Computed values

With r²SCAN+U, we obtain for LaMn3Sc4O12 (space group Im-3) a shortest Mn–O bond length of 1.92 Å, a shortest Sc–O bond length of 2.09 Å and a shortest La–O bond length of 2.73 Å.
With DFT (r2SCAN), we obtain for Co$_{6}$IrNi$_{3}$ (space group P2$_{1}$/m, no. 11) a shortest Co–Ni bond length of 2.44 Å, a distance between nearest nickel atoms of 2.44 Å, a distance between nearest cobalt atoms of 2.46 Å and a shortest Ni–Ir bond length of 2.52 Å.
With DFT (r2SCAN), we obtain for Ti8IrAl2 (space group Immm) a shortest Ti–Ir bond length of 2.48 Å, a shortest Ti–Al bond length of 2.75 Å and a distance between nearest titanium atoms of 2.84 Å.
Calculations on Hg2AsCl (space group Pmma) with r²SCAN+rVV10 yield a shortest Hg–As bond length of 2.51 Å and a shortest Hg–Cl bond length of 2.63 Å.
With r²SCAN+rVV10, we obtain for (C$_{12}$H$_{14}$N$_{2}$)Br$_{2}$ (space group P$\bar{1}$, no. 2) a shortest C–H bond length of 1.08 Å, a shortest C–N bond length of 1.34 Å and a shortest H–Br bond length of 2.58 Å.
Calculations on Cu$_{15}$La$_{2}$Pd$_{2}$ (space group R$\bar{3}$m, no. 166) with DFT (r2SCAN) yield a distance between nearest copper atoms of 2.45 Å, a distance between nearest palladium atoms of 2.62 Å and a shortest La–Pd bond length of 2.90 Å.
Calculations on Al$_{5}$GeRu$_{6}$ (space group Cmmm, no. 65) with DFT (r2SCAN) yield a shortest Ru–Al bond length of 2.56 Å and a shortest Ru–Ge bond length of 2.56 Å.
With DFT (r2SCAN), we obtain for AcLaO$_{2}$Te (space group I4mm, no. 107) a shortest La–O bond length of 2.40 Å, a shortest Ac–O bond length of 2.47 Å and a shortest La–Te bond length of 3.64 Å.
Calculations on F$_{6}$K$_{2}$MnSn (space group R$\bar{3}$, no. 148) with r²SCAN+U yield a shortest Mn–F bond length of 2.12 Å, a shortest Sn–F bond length of 2.37 Å and a shortest K–F bond length of 2.66 Å.
With DFT (r2SCAN), we obtain for Li$_{3}$Pt$_{2}$Si (space group I4$_{1}$/amd, no. 141) a shortest Li–Pt bond length of 2.47 Å, a shortest Pt–Si bond length of 2.47 Å and a distance between nearest lithium atoms of 2.57 Å.
Calculations on CuSn(SO4)2 (space group P-1) with DFT (r2SCAN) yield a shortest S–O bond length of 1.47 Å, a shortest Cu–O bond length of 1.97 Å and a shortest Sn–O bond length of 2.71 Å.
With DFT (r2SCAN), we obtain for Cu$_{3}$S$_{3}$SeSi (space group Cm, no. 8) a shortest Si–S bond length of 2.16 Å, a shortest Cu–S bond length of 2.26 Å and a shortest Si–Se bond length of 2.30 Å.
Calculations on Na2MgThS4 (space group P2/m) with DFT (r2SCAN) yield a shortest Mg–S bond length of 2.70 Å, a shortest Th–S bond length of 2.74 Å and a shortest Na–S bond length of 2.87 Å.
Calculations on C$_{12}$H$_{12}$Br$_{2}$CuN$_{2}$ (space group C2/c, no. 15) with r²SCAN+rVV10 yield a shortest H–C bond length of 1.08 Å, a shortest N–C bond length of 1.33 Å, a distance between nearest carbon atoms of 1.38 Å, a shortest N–Cu bond length of 2.02 Å and a shortest Cu–Br bond length of 2.43 Å.
Calculations on CuPd$_{15}$Zn$_{4}$ (space group P4/mmm, no. 123) with DFT (r2SCAN) yield a shortest Pd–Cu bond length of 2.71 Å, a distance between nearest palladium atoms of 2.71 Å and a shortest Pd–Zn bond length of 2.73 Å.
With r²SCAN+rVV10, we obtain for C7H5O2Cl (space group P21) a shortest H–O bond length of 0.99 Å, a shortest C–H bond length of 1.08 Å, a shortest C–O bond length of 1.23 Å, a distance between nearest carbon atoms of 1.38 Å and a shortest C–Cl bond length of 1.74 Å.
With DFT (r2SCAN), we obtain for CuAsO4 (space group I41md) a shortest As–O bond length of 1.79 Å and a shortest Cu–O bond length of 1.90 Å.
Calculations on BaPd2Ge2 (space group P4/nmm) with DFT (r2SCAN) yield a shortest Pd–Ge bond length of 2.55 Å and a shortest Ba–Ge bond length of 3.42 Å.
Calculations on C₁₃H₉CoNO₅ (space group C2/c, #15) with r²SCAN+rVV10 yield a shortest H–C bond length of 1.08 Å, a shortest C–O bond length of 1.26 Å, a shortest N–O bond length of 1.33 Å, a distance between nearest carbon atoms of 1.38 Å and a shortest Co–O bond length of 2.02 Å.
With r²SCAN+rVV10, we obtain for Ac$_{2}$S$_{6}$TlU (space group R3, no. 146) a shortest U–S bond length of 2.62 Å, a shortest Ac–S bond length of 2.94 Å and a shortest Tl–S bond length of 3.00 Å.
Calculations on Al$_{5}$Pt$_{2}$Sr (space group Immm, no. 71) with DFT (r2SCAN) yield a shortest Pt–Al bond length of 2.39 Å and a shortest Sr–Pt bond length of 3.35 Å.
With DFT (r2SCAN), we obtain for BaLu$_{2}$O$_{5}$Pd (space group P4/mbm, no. 127) a shortest Pd–O bond length of 2.00 Å, a shortest Lu–O bond length of 2.18 Å and a shortest Ba–O bond length of 2.91 Å.
Calculations on Br$_{6}$Cs$_{2}$K$_{3}$Na (space group C2/m, no. 12) with r²SCAN+rVV10 yield a shortest Na–Br bond length of 3.08 Å, a shortest K–Br bond length of 3.20 Å and a shortest Cs–Br bond length of 3.50 Å.
Calculations on Gd2(C3H2O6)3·6H2O (space group R32) with r²SCAN+rVV10 yield a shortest H–O bond length of 0.97 Å, a shortest C–O bond length of 1.25 Å and a shortest Gd–O bond length of 2.36 Å.